Computed values

compound	symmetry	system	functional	remark	result
Mo2Ag2Cu	I4mm	at 12 GPa	EAM (force field)	doubtful: it relaxed to a cell whose proportions differ from the given one's by over 8%; without LO-TO splitting	highest Γ-point phonon frequency 247 cm^-1
D022 Pd<sub>3</sub>Nb	-	-1% (110) biaxial strain	DFT (PBEsol)	-	min. optical phonon freq. at Γ (imag. as negative) 154.4 cm^-1
BiRhYLi	F-43m, no. 216	-	PET-MAD-S 1.6 (machine-learned potential)	-	heat of formation -0.71 eV per atom
AgGeP	R3m	-	SOGGA	-	volume per atom 21.3 Å3/atom